DFT results

tetragonal MgAg2Sn (P4/mmm, no. 123) by HSE06 => density of states N(E) averaged over approximately E_F ± 0.2 eV 0.256 states/eV per atom
Zr4BN3 (Pm-3m) by LAK => density of states N(E) averaged over approximately E_F ± 0.2 eV 0.297 states/eV per atom
B2 ruthenium monoaluminide by LDA => density of states N(E) averaged over approximately E_F ± 0.2 eV 0.757 states/eV per atom, Fermi velocity averaged over the Fermi surface 5.806 10⁵ m/s
cubic Ir2ZnGa (Fm-3m, no. 225) by rSCAN => density of states N(E) averaged over approximately E_F ± 0.2 eV 0.224 states/eV per atom, Fermi velocity averaged over the Fermi surface 10.46 10⁵ m/s
orthorhombic Ni5In (Cmmm, no. 65) by r²SCAN+rVV10 => density of states N(E) averaged over approximately E_F ± 0.2 eV 0.941 states/eV per atom, spin polarisation near the Fermi level -62.30 %, largest atomic spin magnetic moment 0.605 Bohr magnetons
orthorhombic LaCoRh (Imma, no. 74) by r2SCAN (remark: not the ground state) => density of states N(E) averaged over approximately E_F ± 0.2 eV 0.585 states/eV per atom, spin polarisation near the Fermi level -23.70 %, largest atomic spin magnetic moment 1.735 Bohr magnetons
monoclinic PdCu2 (C2/m, no. 12), under 2 GPa pressure by HSE06 => density of states N(E) averaged over approximately E_F ± 0.2 eV 0.209 states/eV per atom
hexagonal Zr2In (P63/mmc, no. 194) by HSE06 => density of states N(E) averaged over approximately E_F ± 0.2 eV 0.848 states/eV per atom, Hill shear modulus 52.52 GPa, Young's modulus (Voigt–Reuss–Hill average) 135.2 GPa, elastic stiffness constant C11 180.3 GPa, elastic stiffness constant C12 100.1 GPa, elastic stiffness constant C13 45.29 GPa
cubic ZrCuPdAl (F-43m, no. 216), lattice fixed to that of ZrIrPdAl by HSE06 => density of states N(E) averaged over approximately E_F ± 0.2 eV 0.282 states/eV per atom, Fermi velocity averaged over the Fermi surface 5.538 10⁵ m/s
orthorhombic NbAl2 (Cmmm, no. 65) by LDA => density of states N(E) averaged over approximately E_F ± 0.2 eV 0.431 states/eV per atom
Zr2AgCu (P4/mmm) by LDA (VWN) => density of states N(E) averaged over approximately E_F ± 0.2 eV 1.001 states/eV per atom, Fermi velocity averaged over the Fermi surface 4.178 10⁵ m/s
Mg2Au3Sb (P-3m1) by vdW-DF-cx => density of states N(E) averaged over approximately E_F ± 0.2 eV 0.302 states/eV per atom